{"formula": "BaAl₂Si₂O₈", "sg": "#147", "xc": "DFT (r2SCAN)", "electrons per atom (filled shells, Ba 5p)": 5.9, "band centre from the valence band top (filled shells, Ba 5p) [eV]": -10.12, "electrons per atom (filled shells, Al 3p)": 0.7, "band centre from the valence band top (filled shells, Al 3p) [eV]": -3.23, "electrons per atom (filled shells, Si 3p)": 0.9, "band centre from the valence band top (filled shells, Si 3p) [eV]": -3.67}
{"formula": "Gd₂USe₅", "sg": "#62", "xc": "DFT (r2SCAN)", "electrons per atom (filled shells, Se 4p)": 4.5, "band centre from the valence band top (filled shells, Se 4p) [eV]": -2.95}
{"formula": "Y₂RuSi₂", "sg": "#12", "xc": "DFT (r2SCAN)", "electrons per atom (filled shells, Y 4d)": 2.1, "band centre from the Fermi level (filled shells, Y 4d) [eV]": -2.28, "electrons per atom (filled shells, Ru 4d)": 7.5, "band centre from the Fermi level (filled shells, Ru 4d) [eV]": -2.53, "electrons per atom (filled shells, Si 3p)": 2.9, "band centre from the Fermi level (filled shells, Si 3p) [eV]": -2.99}
{"formula": "Hg₂CrTa₂Se₆", "sg": "#12", "xc": "r2SCAN+rVV10", "electrons per atom (filled shells, Hg 5d)": 10, "band centre from the Fermi level (filled shells, Hg 5d) [eV]": -5.85, "electrons per atom (filled shells, Cr 3d)": 4.9, "band centre from the Fermi level (filled shells, Cr 3d) [eV]": -2.80, "electrons per atom (filled shells, Ta 5d)": 3.7, "electrons per atom (filled shells, Se 4p)": 4.4}
{"formula": "Sc4SnAsTe2", "sg": "P2/m", "xc": "DFT (r2SCAN)", "electrons per atom (filled shells, Sc 3d)": 1.8, "band centre from the Fermi level (filled shells, Sc 3d) [eV]": -2.64, "electrons per atom (filled shells, Sn 5s)": 1.4, "band centre from the Fermi level (filled shells, Sn 5s) [eV]": -7.74, "electrons per atom (filled shells, Sn 5p)": 3.4, "band centre from the Fermi level (filled shells, Sn 5p) [eV]": -2.07}
{"formula": "CoCuSn₄", "sg": "#123", "xc": "DFT (r2SCAN)", "electrons per atom (filled shells, Sn 5p)": 2.7, "band centre from the Fermi level (filled shells, Sn 5p) [eV]": -3.78}
{"formula": "BaAg₂GeTe₄", "sg": "#23", "xc": "r2SCAN+rVV10", "electrons per atom (filled shells, Ge 4p)": 2.5, "electrons per atom (filled shells, Te 5s)": 1.8, "band centre from the Fermi level (filled shells, Te 5s) [eV]": -11.53, "electrons per atom (filled shells, Te 5p)": 4.7, "band centre from the Fermi level (filled shells, Te 5p) [eV]": -2.99}
{"formula": "K₂SrPaSe₄", "sg": "#10", "xc": "r2SCAN+rVV10", "electrons per atom (filled shells, K 3p)": 6.0, "band centre from the valence band top (filled shells, K 3p) [eV]": -14.43, "electrons per atom (filled shells, Pa 6d)": 2.4, "electrons per atom (filled shells, Pa 5f)": 1.8, "band centre from the valence band top (filled shells, Pa 5f) [eV]": -0.94, "electrons per atom (filled shells, Se 4p)": 4.9}
{"formula": "CaY4Pd15", "sg": "P4/mmm", "xc": "DFT (r2SCAN)", "electrons per atom (filled shells, Y 4d)": 2.0, "band centre from the Fermi level (filled shells, Y 4d) [eV]": -2.78, "electrons per atom (filled shells, Pd 4d)": 9.4, "band centre from the Fermi level (filled shells, Pd 4d) [eV]": -2.47}
{"formula": "PtIn₆Bi₂", "sg": "#189", "xc": "r2SCAN+rVV10", "electrons per atom (filled shells, Pt 5d)": 9.0, "band centre from the Fermi level (filled shells, Pt 5d) [eV]": -3.67, "electrons per atom (filled shells, In 5s)": 1.3, "band centre from the Fermi level (filled shells, In 5s) [eV]": -4.80, "electrons per atom (filled shells, In 5p)": 1.7, "electrons per atom (filled shells, Bi 6s)": 1.7}
{"formula": "Cs2RbRuF6", "sg": "Fm-3m", "xc": "DFT (r2SCAN)", "electrons per atom (filled shells, Cs 5p)": 5.9, "band centre from the valence band top (filled shells, Cs 5p) [eV]": -8.71, "electrons per atom (filled shells, Rb 4p)": 6.0, "band centre from the valence band top (filled shells, Rb 4p) [eV]": -10.83, "electrons per atom (filled shells, Ru 4d)": 6.0, "band centre from the valence band top (filled shells, Ru 4d) [eV]": -2.31}
{"formula": "FrAgThS3", "sg": "Cmcm", "xc": "r2SCAN+rVV10", "electrons per atom (filled shells, Ag 4d)": 9.8, "band centre from the valence band top (filled shells, Ag 4d) [eV]": -3.34, "electrons per atom (filled shells, Th 6d)": 2.3, "electrons per atom (filled shells, Th 5f)": 0.7, "band centre from the valence band top (filled shells, Th 5f) [eV]": -1.15, "electrons per atom (filled shells, S 3p)": 4.8}
{"formula": "Sr₂CoRhO₆", "sg": "#12", "xc": "r2SCAN+U", "electrons per atom (filled shells, Co 3d)": 6.8, "band centre from the Fermi level (filled shells, Co 3d) [eV]": -5.19, "electrons per atom (filled shells, Rh 4d)": 6.7, "band centre from the Fermi level (filled shells, Rh 4d) [eV]": -4.58, "electrons per atom (filled shells, O 2p)": 5.1, "band centre from the Fermi level (filled shells, O 2p) [eV]": -3.04}
{"formula": "Mg₂Pd₂Zn", "sg": "#71", "xc": "DFT (r2SCAN)", "electrons per atom (filled shells, Pd 4d)": 9.6, "band centre from the Fermi level (filled shells, Pd 4d) [eV]": -3.29, "electrons per atom (filled shells, Zn 3d)": 10, "band centre from the Fermi level (filled shells, Zn 3d) [eV]": -7.37}
{"formula": "ScAuGe", "sg": "#62", "xc": "DFT (r2SCAN)", "electrons per atom (filled shells, Ge 4p)": 3.4, "band centre from the Fermi level (filled shells, Ge 4p) [eV]": -3.53}
{"formula": "C₄H₁₂Cl₃N₄O₂Rh", "sg": "#2", "xc": "r2SCAN+rVV10", "electrons per atom (filled shells, Rh 4d)": 7.5, "band centre from the valence band top (filled shells, Rh 4d) [eV]": -2.19, "electrons per atom (filled shells, C 2p)": 2.5, "band centre from the valence band top (filled shells, C 2p) [eV]": -5.48, "electrons per atom (filled shells, O 2p)": 4.2, "band centre from the valence band top (filled shells, O 2p) [eV]": -5.80}
{"formula": "CaY₃Rh₄", "sg": "#123", "xc": "DFT (r2SCAN)", "electrons per atom (filled shells, Y 4d)": 2.0, "band centre from the Fermi level (filled shells, Y 4d) [eV]": -2.36, "electrons per atom (filled shells, Rh 4d)": 8.5, "band centre from the Fermi level (filled shells, Rh 4d) [eV]": -2.20}
{"formula": "Hg₂TeO₄", "sg": "#15", "xc": "r2SCAN+rVV10", "electrons per atom (filled shells, O 2p)": 5.0, "band centre from the valence band top (filled shells, O 2p) [eV]": -3.03}
{"formula": "ZrCoRhIn", "sg": "#216", "xc": "DFT (r2SCAN)", "electrons per atom (filled shells, Zr 4d)": 3.0, "band centre from the Fermi level (filled shells, Zr 4d) [eV]": -2.56, "electrons per atom (filled shells, Co 3d)": 7.8, "band centre from the Fermi level (filled shells, Co 3d) [eV]": -2.12, "electrons per atom (filled shells, Rh 4d)": 8.3, "band centre from the Fermi level (filled shells, Rh 4d) [eV]": -2.73}
{"formula": "HfZrMoNi", "sg": "#216", "xc": "DFT (r2SCAN)", "electrons per atom (filled shells, Ni 3d)": 8.8, "band centre from the Fermi level (filled shells, Ni 3d) [eV]": -2.15}
{"formula": "Zr2VAu", "sg": "P4/mmm", "xc": "DFT (r2SCAN)", "electrons per atom (filled shells, Zr 4d)": 3.2, "band centre from the Fermi level (filled shells, Zr 4d) [eV]": -1.93, "electrons per atom (filled shells, V 3d)": 3.8, "band centre from the Fermi level (filled shells, V 3d) [eV]": -1.57, "electrons per atom (filled shells, Au 5d)": 9.5, "band centre from the Fermi level (filled shells, Au 5d) [eV]": -5.41}
{"formula": "Ba₂LaTeO₆", "sg": "#12", "xc": "DFT (r2SCAN)", "electrons per atom (filled shells, Ba 5p)": 5.9, "band centre from the Fermi level (filled shells, Ba 5p) [eV]": -13.72, "electrons per atom (filled shells, La 5d)": 1.3, "band centre from the Fermi level (filled shells, La 5d) [eV]": -4.95, "electrons per atom (filled shells, La 4f)": 0.3, "band centre from the Fermi level (filled shells, La 4f) [eV]": -4.09}
{"formula": "Y₃Mg₂Pd₃", "sg": "#193", "xc": "DFT (r2SCAN)", "electrons per atom (filled shells, Y 4d)": 2.1, "band centre from the Fermi level (filled shells, Y 4d) [eV]": -1.95, "electrons per atom (filled shells, Pd 4d)": 9.4, "band centre from the Fermi level (filled shells, Pd 4d) [eV]": -3.39}
{"formula": "ScRh4CuAl2", "sg": "P4/mmm", "xc": "DFT (r2SCAN)", "electrons per atom (filled shells, Sc 3d)": 1.8, "band centre from the Fermi level (filled shells, Sc 3d) [eV]": -2.81, "electrons per atom (filled shells, Rh 4d)": 8.5, "band centre from the Fermi level (filled shells, Rh 4d) [eV]": -2.54, "electrons per atom (filled shells, Cu 3d)": 9.7, "band centre from the Fermi level (filled shells, Cu 3d) [eV]": -2.36}
{"formula": "Rb₂KTl₃Cl₆", "sg": "#12", "xc": "r2SCAN+rVV10", "electrons per atom (filled shells, Tl 6p)": 0.7, "electrons per atom (filled shells, Cl 3p)": 5.6, "band centre from the valence band top (filled shells, Cl 3p) [eV]": -1.39}
{"formula": "UOICl", "sg": "#160", "xc": "r2SCAN+rVV10", "electrons per atom (filled shells, I 5p)": 5.1, "band centre from the valence band top (filled shells, I 5p) [eV]": -2.31, "electrons per atom (filled shells, Cl 3p)": 5.3, "band centre from the valence band top (filled shells, Cl 3p) [eV]": -3.96}
{"formula": "La2FeSn2", "sg": "C2/m", "xc": "DFT (r2SCAN)", "electrons per atom (filled shells, Sn 5s)": 1.4, "band centre from the Fermi level (filled shells, Sn 5s) [eV]": -7.46, "electrons per atom (filled shells, Sn 5p)": 3.0, "band centre from the Fermi level (filled shells, Sn 5p) [eV]": -2.15}
{"formula": "Dy₃Ni₆Al₂", "sg": "#229", "xc": "DFT (r2SCAN)", "electrons per atom (filled shells, Dy 5d)": 2.3, "band centre from the Fermi level (filled shells, Dy 5d) [eV]": -2.48, "electrons per atom (filled shells, Ni 3d)": 8.9, "band centre from the Fermi level (filled shells, Ni 3d) [eV]": -2.07, "electrons per atom (filled shells, Al 3p)": 2.4, "band centre from the Fermi level (filled shells, Al 3p) [eV]": -3.20}
{"formula": "HfNb₂Mo", "sg": "#71", "xc": "DFT (r2SCAN)", "electrons per atom (filled shells, Hf 5d)": 2.9, "band centre from the Fermi level (filled shells, Hf 5d) [eV]": -1.74, "electrons per atom (filled shells, Nb 4d)": 4.2, "band centre from the Fermi level (filled shells, Nb 4d) [eV]": -1.73, "electrons per atom (filled shells, Mo 4d)": 5.4, "band centre from the Fermi level (filled shells, Mo 4d) [eV]": -1.76}
{"formula": "Sc₂Pd₂Ge₃", "sg": "#63", "xc": "DFT (r2SCAN)", "electrons per atom (filled shells, Ge 4p)": 3.1, "band centre from the Fermi level (filled shells, Ge 4p) [eV]": -3.69}
{"formula": "Fe12O13", "sg": "P1", "xc": "r2SCAN+U", "electrons per atom (filled shells, Fe 3d)": 6.1, "band centre from the valence band top (filled shells, Fe 3d) [eV]": -3.96, "electrons per atom (filled shells, O 2p)": 5.2, "band centre from the valence band top (filled shells, O 2p) [eV]": -4.26}
{"formula": "Y₃Pt₄Ge₆", "sg": "#11", "xc": "DFT (r2SCAN)", "electrons per atom (filled shells, Ge 4p)": 2.8, "band centre from the Fermi level (filled shells, Ge 4p) [eV]": -3.87}